Task: estimate the rev-vdW-DF2 result for niobium diselenide (NbSe2) (P42/mnm) (2.5 GPa).
Answer: density of states within about 0.2 eV of the Fermi level 0.610 states/eV per atom

Task: estimate the DFT (PBEsol) result for tetragonal BaPbO3 (I4/mcm) (-1% biaxial strain in the (100) plane).
Answer: lowest optical phonon at the zone centre (negative if imaginary) -80.24 cm⁻¹

Task: estimate the DFT-LDA result for Sc4PSe3 (Pm-3m) (-1% biaxial strain in the (111) plane).
Answer: volume 18.6 Å³/atom

Q: What does AM05 give for Ba5 Ca1 Ga2 O2 (I4/mmm)?
A: The density of states within about 0.4 eV of the Fermi level is 0.693 states/eV per atom.

Task: estimate the rVV10 result for PtP2O2 (R-3m) (at 3 GPa).
Answer: volume 15.3 Å³/atom

Task: estimate the DFT-LDA result for MnP-type NiSi (Pnma) (+2% biaxial strain in the (100) plane, other dimensions held).
Answer: energy relative to the unstrained cell 11.78 meV/atom and mean in-plane stress, positive in tension 7.718 GPa

Task: estimate the Hartree-Fock result for Cs1 Na2 S4 Ta1 (I-42m).
Answer: theoretical band gap 9.84 eV

Task: estimate the r2SCAN meta-GGA result for BaO4 (C2/c).
Answer: formation energy -1.11 eV/atom

Task: estimate the DFT (PBEsol) result for GaAl3N4 (P-43m) (+0.75% biaxial strain in the (111) plane).
Answer: energy relative to the unstrained cell 1.607 meV/atom and mean in-plane stress, positive in tension 3.480 GPa

Q: What does optB88-vdW give for F8 Sn2 Zr1 (C2/m)?
A: The theoretical smallest direct gap is 4.026 eV.

Task: estimate the PET-MAD-S 1.6+D3(BJ) (machine-learned potential) result for Nb1 O4 Sb1 (Cmc21) (+1.6% (001) biaxial strain) (remark: without LO-TO splitting).
Answer: highest zone-center phonon frequency 857 cm-1

Task: estimate the r2SCAN+rVV10 result for Pt1 S4 Se2 Ti2 (P3m1).
Answer: density of states within about 0.2 eV of the Fermi level 0.134 states/eV per atom

Task: estimate the r2SCAN meta-GGA result for Au1 Cd2 Pd1 (Fmmm).
Answer: lattice constant a 6.201 Å, lattice constant b 6.144 Å, lattice constant c 7.469 Å, density 12.33 g/cm³, mean distance to the nearest neighbour 2.872 Å and mean distance from Au to its 12 nearest neighbours 2.944 Å

Q: What does HSE12 give for Ga1 N6 Y5 (P2/m) (lattice parameters set to Sc5GaN6 values)?
A: The theoretical smallest direct gap is 1.157 eV.

Task: estimate the optB88-vdW result for WNi2Al3 (P4/mmm).
Answer: formation energy -0.42 eV/atom

Q: What does DFT-LDA give for CsCl-type RhIn (Pm-3m) (-0.8% (110) biaxial strain)?
A: The density of states within about 0.2 eV of the Fermi level is 0.590 states/eV per atom, the mean Fermi velocity is 4.089 10⁵ m/s, the energy relative to the unstrained cell is 1.648 meV/atom and the mean in-plane stress, positive in tension is -2.166 GPa.

Task: estimate the HSE06 hybrid DFT result for Al4P2BiSb (P-4m2).
Answer: mean electron effective mass 0.25 m_e

Q: What does r2SCAN+D3(BJ) give for La3LuLi4O4 (I4mm) (on the lattice of La3LuAg4O4)?
A: The density of states within about 0.4 eV of the Fermi level is 0.414 states/eV per atom.

Q: What does r2SCAN-L give for WRu (Cmmm) (on the lattice of TaRu)?
A: The density of states within about 0.2 eV of the Fermi level is 0.508 states/eV per atom and the mean Fermi velocity is 4.059 10⁵ m/s.

Task: estimate the HISS+SOC result for PbZnTe2 (P3m1).
Answer: theoretical band gap 0.56 eV

Task: estimate the TM result for PdCd (Pm-3m) (remark: doubtful).
Answer: mean Fermi velocity 7.777 10⁵ m/s

Task: estimate the HSE06+D3 result for S1 Se3 Sn1 Zr1 (P3m1) (0.5 GPa).
Answer: lowest optical phonon at the zone centre (negative if imaginary) 19.87 cm⁻¹

Q: What does HSE06 hybrid DFT give for La3GeS2 (Immm)?
A: The volume is 27.2 Å³/atom.

Q: What does MS1 give for Ag1 As4 Ba2 Li3 Sr2 (Imm2) (remark: doubtful: it includes the strain energy of another functional's geometry)?
A: The formation energy is -1.02 eV/atom.